Simulation summary

CoAgCu3 (R3m); GGA-PBEsol; V/N 12.4 Å³ per atom
ordered ZnS0.25Se0.75 (No. 156), -0.5% (0001) biaxial strain; r²SCAN; energy relative to the unstrained structure 0.478 meV per atom; mean in-plane stress σ_∥ (positive = tensile) -0.705 GPa